Simulation summary

r²SCAN+rVV10//rev-vdW-DF2 run on CH3CH(CH3)OH(ads) → CH3CH(CH3)O(ads) + H(ads) on Si-terminated C54-phase TiSi2(111) (remark: not checked against measurements) finished: reaction energy (each species adsorbed separately) = -0.94 eV
r²SCAN+rVV10//rev-vdW-DF2 run on the reaction Al(CH3CH(CH2)CH3)3Cl* + TiCpCl2* → Al(CH3CH(CH2)CH3)2Cl* + Ti(CH3CH(CH2)CH3)CpCl2* on Al-terminated Al3Ti(110) (remark: this method puts whole depositions too far uphill; may include the slab's own magnetism) finished: reaction energy (each species adsorbed separately) = 0.55 eV